Calculated properties

CaLa₂CoO₆ [P1̄, triclinic] | r2SCAN+U | V/N: 12.8 Å3/atom